Simulation summary

PBE+U predicts that MgVFeO$_4$ [Cmcm, No. 63] has a formation energy per atom of -2.30 eV/atom. GGA-PBE gives PbCdSSe [Pmm2] a formation energy per atom of -0.48 eV/atom.